| crystal | space group | theory | formation energy per atom [eV atom⁻¹] |
|---|---|---|---|
| Re3TlSe4Cl2 | P-1, no. 2 | r2SCAN+rVV10 | -0.73 |
| magnesium scandium titanium sulfide (Mg2Sc3TiS8) | R-3m, no. 166 | r2SCAN | -1.94 |
| barium cobalt ruthenium oxide (BaCoRuO5) | P-1, no. 2 | r2SCAN+U | -1.75 |
| TaPd9Al2 intermetallic | P4/mmm, no. 123 | r2SCAN | -0.61 |